Computed values

Within rev-vdW-DF2, Ir(CH2CHCHCH2)(ads) on Ir(111) is found to have a shortest bond from adsorbate Ir to surface Ir of 2.55 Å, a longest Ir-C bond length within the adsorbate of 2.19 Å and a C-C bond length within the adsorbate of 1.43 Å.

IrHF5* on Al/Ir-terminated IrAl(110) was studied in rev-vdW-DF2 (remark: some starts fell apart, so it may be short-lived), where its shortest bond from adsorbate Ir to surface Ir equals 2.66 Å, its shortest bond from adsorbate F to surface Al equals 1.85 Å, its shortest bond from adsorbate H to surface Ir equals 1.64 Å, its shortest bond from adsorbate H to surface Al equals 2.03 Å, its longest Ir-F bond length within the adsorbate equals 2.09 Å and its Ir-H bond length within the adsorbate equals 1.76 Å.

Within rev-vdW-DF2, Ir(CH2CHCH)(CO)3 adsorbed on Si-terminated IrSi(011) (axes b < a < c) (remark: some starts fell apart, so it may be short-lived) is found to have a shortest bond from adsorbate Ir to surface Ir of 2.80 Å, a shortest bond from adsorbate C to surface Si of 2.00 Å, a shortest bond from adsorbate C to surface Ir of 1.97 Å, a longest Ir-C bond length within the adsorbate of 2.30 Å, a longest C-C bond length within the adsorbate of 1.45 Å and a longest C-O bond length within the adsorbate of 1.19 Å.